Simulation summary

Calculations on Pt₉CuZn₂ (P4/mmm) with r²SCAN+SOC yield a density of states within about 0.4 eV of the Fermi level of 0.744 states/eV per atom.
With DFT-PBEsol, we obtain for YAgSe₂ (P3̄m1) an elastic constant C13 of 46.10 GPa, an elastic constant C33 of 118.1 GPa, an elastic constant C44 of 14.54 GPa, a Poisson's ratio (Hill average) of 0.353, a longitudinal speed of sound in a polycrystal of 3.894 km/s and a transverse speed of sound in a polycrystal of 1.856 km/s.
Calculations on a film, in (010) orientation, of Y₆N₅F (slab thickness ca. 10 Å, Miller indices {110} referred to the underlying cubic lattice) with DFT (LDA) yield a work function of 3.2 eV.
Calculations on the NbAu₂(112̄0) surface (P6/mmm) (9.2 Å thick) with DFT-PBEsol yield a surface energy of 2.0 J/m2.
Calculations on a gallium-for-silicon substitution in ordered LaFeGe₀.₅Si₀.₅ (P4mm) (1 of 4 replaced) with DFT-HSE06 (remark: doubtful: it includes the strain energy of another functional's geometry) yield a substitution energy of 1.1 eV.
With DFT (LDA), we obtain for MnNiZn₆ (P4/mmm) a net magnetic moment of 0.3 μB/atom.
With DFT-HSE06, we obtain for the Hf₂GaN(112̄0) surface (R3̄m) (6.4 Å thick) a calculated band gap of 0.0 eV.
Calculations on the neutral palladium vacancy in ScPtPd₂ (P4/mmm) (32-site supercell) with DFT-r2SCAN yield a mean outward shift of the defect site's first shell of neighbours of -0.037 Å and a largest shift of a host atom of 0.074 Å.
Calculations on the (10-10) surface of CmCl3 (P63/m) (6.4 Å film) with DFT-r2SCAN yield an electron affinity of 4.4 eV.
With DFT-r2SCAN, we obtain for the neutral nickel self-interstitial in Ni₂Cu₄Al₉ (P3̄m1) (45-site supercell) a largest shift of a host atom of 2.848 Å.
With DFT (LDA), we obtain for the CoNiCu₃Al₅(110) surface (P4mm) (4.1 Å thick) a net magnetic moment of 0.0 μB/atom.
With DFT-r2SCAN, we obtain for ordered CaNi₂Al₁.₅Ga₀.₅ (C222) a density of states within about 0.4 eV of the Fermi level of 0.539 states/eV per atom.
Calculations on gamma-H₄NBr with rev-vdW-DF2 yield an elastic constant C44 of 9.58 GPa and a Poisson's ratio (Hill average) of 0.228.
With DFT-HSE06, we obtain for Pb4SnSTe4 (C2/m) a calculated widest gap near the Fermi level of 0.786 eV and a calculated gap between filled and empty levels of 0.786 eV.
Calculations on ordered Mg₁.₅Zn₀.₅AgF₅ (Cm) with PET-MAD-S 1.6 (machine-learned potential) yield a transverse speed of sound in a polycrystal of 2.460 km/s and an elastic Debye temperature of 354.8 K.
Calculations on the (111) facet of cadmium monoxide (CdO) (Pm3̄n) (7.2 Å thick) with DFT-HSE06 yield an electron affinity of 4.3 eV.
With DFT-r2SCAN, we obtain for ZrV₂Mn (Immm) a lattice constant a of 3.027 Å, a lattice constant b of 4.357 Å, a lattice constant c of 8.916 Å, a density of 7.005 g/cm³, a mean distance to the nearest neighbour of 2.566 Å and a mean distance from Zr to its 14 nearest neighbours of 2.858 Å.
Calculations on a tungsten-for-vanadium substitution (site 1 of 7) in V₁₅Mn (Cmmm) (1 of 30 replaced) with DFT-r2SCAN yield a density of states within about 0.4 eV of the Fermi level of 1.401 states/eV per atom.
In the lab, bulk In0.5Ga0.5As (alloy, F-43m) shows a band gap of 0.81 eV. Calculations on the ordered In₀.₅Ga₀.₅As(110) surface (Amm2) (8.7 Å thick) with DFT-PBEsol yield a calculated band gap of 0.0 eV.
Calculations on a neutral In vacancy (next to 1 P and 3 Sb) in InGaPSb (Cm) (36-atom cell, from the pure elements) with r²SCAN+D4+SOC (remark: doubtful: it includes the strain energy of another functional's geometry) yield a formation energy of 2.4 eV.
With PET-OMat-S (machine-learned potential), we obtain for the Hf₂TiGa₂(100) surface (P4/mbm) (3.5 Å thick) a surface energy of 2.0 J/m2.
With r²SCAN+rVV10, we obtain for Ta substituting for Ge in orthorhombic MgGeN2 (Pna21) (1 in 8) a net spin moment of the cell of 0.926 μB and a largest spin moment on one atom of 0.531 μB.
Calculations on the NiAs-type baria(101̄0) surface (6.5 Å thick) with mBEEF (remark: doubtful: it includes the strain energy of another functional's geometry) yield a surface energy of 0.6 J/m2.
Calculations on Co₃SiGe (Cm) with r²SCAN-L yield a density of states within about 0.4 eV of the Fermi level of 0.510 states/eV per atom.
Calculations on a neutral silver-on-titanium antisite (next to 6 Ag and 8 Ti) in Ti₃Ag₄ (I4/mmm) (supercell size: 35 atoms, chemical potential limit: Ag-rich) with OFR2 (remark: doubtful: it includes the strain energy of another functional's geometry) yield a formation energy of 1.1 eV.
Calculations on an arsenic-for-selenium substitution in SnSSe (I2₁2₁2₁) (25% As doping) with PBEsol+SOC yield a net spin moment of the cell of 0.997 μB, a largest spin moment on one atom of 0.369 μB and a largest orbital moment on one atom, in size of 0.001 μB.
Calculations on a chromium-for-iron substitution (12-fold site) in Fe₂Ge (P6̄2m) (1 of 18 replaced) with DFT-r2SCAN (remark: doubtful: the cells may differ in a second way, such as a distortion that only some of them made, so their differences needn't come from the stated change) yield a lattice constant a of 6.600 Å, a lattice constant c of 3.038 Å, a mean distance from the doped site to its 12 nearest neighbours of 2.700 Å and a change in volume per atom of 1.432 %.
With PET-OMat-S (machine-learned potential), we obtain for the Mg₂Y₂Cu(100) surface (Ibam) (6.4 Å thick) a surface energy of 1.0 J/m2.
With r²SCAN+rVV10, we obtain for Sn substituting for Al in SrGaAlS4 (P4/nbm) (1 in 4) a net spin moment of the cell of 1 μB and a largest spin moment on one atom of 0.183 μB.
With DFT-PBEsol, we obtain for a zinc-for-aluminum substitution (site 1 of 2) in TiCoAl (P6₃/mmc) (1 of 12 replaced) a substitution energy of 0.5 eV.
Calculations on BaSeS (Cmcm) with r²SCAN+D3(BJ) yield a formation energy of -1.7 eV/atom.
With DFT-r2SCAN, we obtain for SrLaAuGe (F-43m) a lattice constant a of 7.583 Å.